Simulation summary

* Sr2AlO4(001) surface in I4/mmm, 12.4 Å film: HSE06 density of states within about 0.2 eV of the Fermi level 0.743 states/eV per atom
* Li3SmBi2 in P-3m1: HSE06 density of states within about 0.2 eV of the Fermi level 0.538 states/eV per atom, spin polarisation near the Fermi level 47.67 %, largest spin moment on one atom 5.755 μB